alpha-Al₂O₃ (R3̄c, No. 167), point defect Rh(Al), charge +2, spin 1, about C1 symmetry by DD-PBE0 on HSE06 geometries → net unpaired spin on all aluminum atoms combined 0.01 electrons, net unpaired spin on all oxygen atoms combined 0.79 electrons, net unpaired spin on all rhodium atoms combined 1.20 electrons
wurtzite AlN (P6₃mc, No. 186), point defect Pd(Al), charge -1, spin 1, about Cs symmetry by PBEsol on HSE06 geometries → net unpaired spin on all aluminum atoms combined 0.11 electrons, net unpaired spin on all nitrogen atoms combined 0.89 electrons, net unpaired spin on all palladium atoms combined 1.00 electrons